Simulation summary

At the r2SCAN level, an ordered alloy with Cr substituting for 1 of 8 Ti atoms in TiN (Fm-3m) (neutral Ti7CrN8 cell of symmetry Fm-3m, in tension along [100], other stresses relaxed) (remark: the structure may change to another form before the highest stress; the magnetic moment jumps along the path) shows a Cr-N bond length (most elongated bond of this type) under a tensile strain of 22.5% of 2.835 Å and a Cr-N bond length (most elongated bond of this type) under a tensile strain of 25% of 2.902 Å.